Simulation summary

Ti5In2Bi intermetallic (No. 139), (1 0 0) face, thickness t = 4.2 Å by LDA -> computed band gap 0.00 eV
ytterbium gold antimonide (YbAuSb) (No. 186), (10-10) face, thickness t = 8.1 Å by PBEsol -> computed band gap 0.00 eV
nickel antimonide (Ni8Sb) (No. 139), (1 0 1) face, thickness t = 12.9 Å by GAM -> computed band gap 0.00 eV
indium aluminum chloride (InAlCl6) (No. 5), 2D sheet, 2 monolayers by rVV10 -> computed band gap 3.49 eV
ZnTe (P6422), (11-20) surface, 11.4 Å film by mBEEF -> computed band gap 0.82 eV [experiment: bulk ZnTe (phase not stated): band gap 2.26 eV (300 K, direct; zincblende and wurtzite not distinguished)]
RhCu5 intermetallic, (010)-cut slab, thickness ~7 Å, Ag replacing the outermost Cu atoms by HSE06 -> computed band gap 0.00 eV
PdSnS4 (P-1) by HSE06+D3(BJ) -> computed band gap 0.99 eV
MgRaSbH (No. 156) by SCAN0 -> computed band gap 3.21 eV
calcium hexafluorotitanate (No. 12) by HISS -> computed band gap 8.18 eV
Ti5NbZn6 intermetallic (No. 71), (0 0 1) face, thickness t = 11.9 Å by PBEsol -> computed band gap 0.00 eV
NbTaAlScO8 (No. 8) by B3LYP -> computed band gap 5.18 eV
LaY4Al5 intermetallic (No. 123) by PBEsol -> computed band gap 0.00 eV